Computed values

| compound | space group | system | method | result |
|---|---|---|---|---|
| chalcostibite CuSbS2 | Pnma | Co substitutional on Cu, at the chemical potential limit most favorable to the defect | r2SCAN+rVV10 with HSE06 band edges | formation energy with Fermi level at valence band top (charge +2) 0.02 eV; formation energy with Fermi level at valence band top (charge +1) -0.19 eV; formation energy with Fermi level at valence band top (charge 0) 0.81 eV; formation energy with Fermi level at valence band top (charge -1) 2.37 eV; formation energy with Fermi level at valence band top (charge -2) 3.95 eV |
| SrBi3 | Pm-3m | (100) surface, ending in SrBi over 2 Bi and, on the other side, ending in 2 Bi over SrBi | r2SCAN+rVV10 | mean surface energy 0.64 J/m²; mean tensile surface stress averaged over directions 1.3 N/m |